{"compound": "bare α-Al2O3(1-102)", "system": "C atom (bonded to 2 H, O and C) of intact adsorbed EtOH, coverage 0.82 per nm²", "method": "HSE06 ΔSCF on r2SCAN+rVV10 geometries", "binding energy E_b of the carbon 1s level with respect to the vacuum level of the surface without adsorbates (calibrated to one measured line) [eV]": 292.42}
{"compound": "vapor-phase abstraction reaction of Hf(CH3O)4 with fluorine atoms producing Hf(CH3O)3(HCHO) and HF", "method": "transition-state theory with Eckart tunneling on ωB97M-V//ωB97X-D3(BJ)", "remark": "not checked against measurements; in ωB97M-V at 300 °C it's limited by collisions, so only an upper bound; overstated, as the saddle lies below the reactants", "common logarithm of the limiting high-pressure reaction probability per collision at 100 °C": 0.0, "common logarithm of the limiting high-pressure reaction probability per collision at 200 °C": 0.0, "common logarithm of the limiting high-pressure reaction probability per collision at 300 °C": 0.0, "common logarithm of the limiting high-pressure reaction probability per collision at 400 °C": 0.0}
{"compound": "polar orthorhombic (Pca21) HfO2 with La on 3.12% of the cation sites and V on 3.12% of the cation sites", "system": "stress-free, one quasi-random Hf30LaVO64 cell, uniform polarization reversal through the tetragonal structure", "method": "r2SCAN", "remark": "not checked against measurements; the tetragonal structure is distorted", "ferroelectric switching barrier [meV per formula unit]": 47.7, "energy of the switched state relative to the initial state, with the dopant sites unchanged [meV per formula unit]": -9.7, "P_s along c (ΔP/2) [μC/cm2]": 45.9}
{"compound": "P-4m2 InAlP2 with 6.8×10²⁰ Zn atoms/cm³ occupying 6.25% of the Al positions", "system": "non-SOC calculation, ordered alloy host at its undoped r2SCAN lattice constants, periodic neutral impurity array", "method": "LAK on r2SCAN geometries", "remark": "the same calculation in HSE06 missed its lab check", "calculated doped-minus-undoped band gap difference using the host-like band edges [eV]": -0.020}
{"compound": "reaction SiH3N(CH3)2* → SiH2N(CH3)2* + H* on Si-terminated IrSi(011) (axes b < a < c) precovered with 2.5 CH2CHCH2 per nm²", "system": "simulation cell of 1.57 nm² in the surface plane", "method": "RPBE//rev-vdW-DF2", "remark": "the layer rearranges into a higher form than its reference, and a lower one may exist; any barrier to entering the layer is left out", "transition-state energy referenced to the vapor-phase reactant [eV]": 1.53}
{"compound": "amorphous Ga-Zn mixed oxide with a molar Ga-to-Zn ratio of 1:1", "system": "Ga atom (bonded to 4 O; 2.89 Å from the defect) at an O vacancy (charge +2; the missing O was bonded to 2 Ga and 1 Zn; nearest metals Zn at 2.5 Å, Ga at 2.9 Å, Ga at 2.9 Å, Zn at 2.9 Å and Ga at 3.1 Å)", "method": "LAK on r2SCAN geometries", "remark": "such values missed their lab check; a learned potential made the glass; includes a lasting rearrangement of the glass; the sign means little, as η is near 1", "gallium-71 quadrupolar coupling C_Q [MHz]": -22.3}
{"compound": "amorphous Ta39Al14N47 with one Ta atom replaced by Pd", "system": "averaged over sites", "method": "r2SCAN", "remark": "a learned potential made the glass", "Bader effective charge of Pd, positive for electron loss [e]": -0.34, "Bader region volume of the Pd atom [Å³]": 18.9, "atomic magnetic moment of Pd [μB]": 0, "d_min(Pd–X), X = any neighbouring atom [angstrom]": 2.13}
{"compound": "perovskite BaTiO3 with 1 substitutional Sc_Ti and 1 interstitial H in 8 formula units", "system": "most stable configuration found, fully relaxed, P1 symmetry, pseudocubic a ≤ b ≤ c", "method": "PBEsol", "remark": "the same calculation in PBEsol on the r2SCAN+rVV10 structure missed its lab check", "optical dielectric constant along the a axis": 5.79, "bb component of the electronic dielectric tensor": 5.60, "high-frequency dielectric constant along c": 5.49}
{"compound": "cubic scandium(III) oxide", "space_group": "Ia-3", "system": "diffusion of Sc-site Al via Sc vacancies, path: the lowest for long-range travel, charge -3", "method": "PBEsol", "remark": "the pair may not be bound; not checked against measurements", "diffusion barrier [eV]": 2.03}
{"compound": "clean GaAs(110)", "system": "reaction MeOH → OMe* + H* (dissociative adsorption), 1.35 nm² slab cell", "method": "transition-state theory on HSE06-D3(BJ)//r2SCAN+rVV10", "remark": "r2SCAN+rVV10 missed its lab check on barriers", "log10(k/s⁻¹) from the adsorbed state at 400 °C": 1.8}
{"compound": "(001) SnF4 surface", "system": "reaction Sn(OCH3)* + F* + Si(CH3)3(OCH3)(g) → Sn(OCH3)2* + SiF(CH3)3(g) at a top Sn atom (originally bonded to 6 F), lateral cell area of 1.65 nm²", "method": "RPBE//r2SCAN+rVV10", "remark": "not checked against measurements", "ΔE of ligand uptake [eV]": -0.21}
{"compound": "homogeneous gas reaction in which RuCl4 and SiH2Cl2 swap ligands to yield RuHCl3 and SiHCl3", "method": "ωB97X-D3(BJ)", "remark": "a ground state's spin is unsure", "newly formed Ru–H bond distance in product 1 [angstrom]": 1.52, "Mayer bond order of the new Ru-H bond in the first product": 0.95, "Hirshfeld partial charge on the Ru atom of the first product [e]": 0.44}
{"compound": "reaction ZrCp2Cl2* → Zr(cyclo[CCHCHCHCH])CpCl2* + H* on Al-terminated D023-ZrAl3(110)", "method": "RPBE//rev-vdW-DF2", "barrier height from the adsorbed reactant to the transition state [eV]": 1.16, "transition-state energy referenced to the vapor-phase reactant [eV]": 1.15}
{"compound": "reaction Al(EtCp)Cl2* → Al(EtCp)Cl* + Cl* on Al/Ir-terminated IrAl(110)", "method": "harmonic transition-state theory on rev-vdW-DF2", "remark": "this method missed its lab check on barriers; an adsorbate's ring lies on the surface, and has nearly left its metal", "200 °C forward rate constant, log10(k/s⁻¹)": 8.5, "300 °C forward rate constant, log10(k/s⁻¹)": 9.3, "400 °C forward rate constant, log10(k/s⁻¹)": 9.8, "log10 of the site-normalized backward rate constant in s⁻¹ at unit coverages, 300 °C": 8.8}
{"compound": "cubic yttrium(III) oxide", "system": "Al incorporated on the Y sublattice (AlY), charge +1, C1 but nearly C2 symmetry, local vibrational mode: the only one, mainly a stretch of O-Al", "method": "HSE06 at r2SCAN's lattice", "remark": "its lab check passed, but had no case like this; may lie within the host's longitudinal optical band", "harmonic vibrational frequency [1/cm]": 648}
{"compound": "aqueous cleavage of the Si-O bond of Si(OH)2-O in the ring Si(OH)2O(SiH2O) (a cluster model of strained SiO2) by HF2⁻ with NH4⁺", "system": "1 M pre-complexed etchant, +3 explicit H2O, associative route", "method": "ωB97M-V/SMD//B3LYP-D4", "remark": "this method missed its lab check", "ΔE_elec of the reactant complex vs. separated reactants [kJ/mol]": -49.8, "electronic energy ΔE of transition state 1 (hydrogen transfer and Si–F bond formation) referenced to the free reactants [kJ/mol]": -39.1, "electronic energy of INT (adduct) relative to infinitely separated reactants [kJ/mol]": -92.1, "ΔE(TS2, Si–O cleavage + H transfer) vs. separated reactants [kJ/mol]": -86.2, "E_elec(PC) rel. to isolated reactants [kJ/mol]": -167.6}
{"compound": "amorphous Ga-Zn mixed oxide with a molar Ga-to-Zn ratio of 5:1", "system": "Ga atom (bonded to 4 O; to 5 O without the defect; 3.11 Å from the defect) at interstitial H (charge -1; as a hydroxyl; nearest metals Ga at 2.4 Å, Ga at 2.5 Å, Ga at 2.6 Å, Ga at 3.1 Å and Ga at 3.2 Å)", "method": "r2SCAN", "remark": "not checked against measurements; a learned potential made the glass; metals trap two of the electrons; includes a lasting rearrangement of the glass; without the cell's charged background, about 0.2 eV higher per unit of positive charge; with the core hole its sign may differ", "Ga 1s binding energy shift without final-state effects, relative to the Ga average in the defect-free film [eV]": 0.46, "Ga 1s binding energy shift without final-state effects, relative to the same atom in the absence of the defect [eV]": 0.22}
{"compound": "tetragonal SrTiO3", "space_group": "I4/mcm", "system": "W on Ti's site, net spin 0 μB at charge +2 and 1 μB at charge +1", "method": "DD-r2SCAN", "remark": "depends on the cell's size; may include a distortion of the host itself; such barriers missed their lab check, and real ones can be far lower", "classical hole-capture energy barrier from the crossing of the configuration-coordinate curves, initial charge +1 [eV]": 1.77}
{"compound": "Ru(acac)2(CO)2 adsorbed on Ru(10-15) precovered with 1.2 acac per nm²", "system": "1.69 nm² cell, acac: acetylacetonate", "method": "r2SCAN+rVV10//rev-vdW-DF2", "remark": "the same calculation in rev-vdW-DF2 missed its lab check on clean surfaces", "adsorption energy (negative values indicate binding) [eV]": -3.86}
{"compound": "a free-standing (111) film of 6 cation layers cut from polar orthorhombic (Pca21) ZrO2", "system": "polar axis c, with 1 × (OH⁻ added on the positive face and H⁺ added on the negative face), doped with 1 Si for Zr per 46 Å² cell, dopants in the middle layers", "method": "one-shot HSE06 on r2SCAN+rVV10 orbitals and geometries", "remark": "not checked against measurements", "Si solution energy E_sol (α-cristobalite as source, monoclinic ZrO2 as by-product) [eV per Si]": 2.228}
{"compound": "reaction NiCp(NO)* → Ni(Cp)* + NO* on Ni-terminated δ-Ni2Si(100) (axes b < a < c) precovered with 3.8 Cl per nm²", "system": "simulation cell of 1.05 nm² in the surface plane", "method": "harmonic transition-state theory on RPBE//rev-vdW-DF2", "remark": "the layer rearranges into a higher form than its reference, and a lower one may exist; an adsorbate's ring lies on the surface, and has nearly left its metal; may be too fast, as any rise to the separated fragments isn't counted", "200 °C forward rate constant, log10(k/s⁻¹)": 9.1, "300 °C forward rate constant, log10(k/s⁻¹)": 9.9, "400 °C forward rate constant, log10(k/s⁻¹)": 10.4}
{"compound": "Al(CH3CH(CH2)CH3)3 adsorbed on Al-terminated θ-CuAl2(001) precovered with 5.5 I per nm²", "system": "simulation cell of 1.83 nm² in the surface plane", "method": "rev-vdW-DF2", "remark": "it may split as it lands; the search may have missed a lower arrangement of the layer", "internal Al-C bond length of the adsorbate [angstrom]": 2.00, "length of the longest C-C bond within the adsorbed species [angstrom]": 1.54}
{"compound": "(0001)-oriented β-Si3N4 with 6.0 OH and 6.0 NH surface species per nm²", "system": "band of the antisymmetric Si-N stretch of NH bonded to two Si (mixed with the bend of OH bonded to Si; one mode per cell) at the reacting site after the step O-H* + HfCl4 → O-HfCl3* + HCl, lateral cell size 1.5 nm²", "method": "rev-vdW-DF2", "remark": "such values missed their lab check in r2SCAN+rVV10; the product may have lower forms", "harmonic frequency [1/cm]": 937}
{"compound": "2H-MoS2:Cl (P63/mmc, 6.25% S-site substitution, [Cl] = 2.3×10²¹ cm⁻³)", "system": "bulk, neutral dopants in a periodic supercell, pristine r2SCAN+rVV10 lattice constants, 3m site symmetry, SOC neglected", "method": "r2SCAN on r2SCAN+rVV10 geometries", "remark": "not checked against measurements; another form is close in energy, and other methods may prefer it; its carriers are neither clearly free nor bound", "energy of the conduction valley at K relative to the band edge in the undoped host [eV]": 0.064, "change on doping in the energy of the conduction valley at K relative to the band edge [eV]": 0.124}